First-principles data

B interstitial at the (114)[11̄0] symmetric tilt GB in C11b WSi₂, 1 solute atom per 0.82 nm²; r²SCAN (remark: not checked against measurements); segregation energy from an interstitial site in bulk WSi2 (negative if bound) (most stable site): -2.25 eV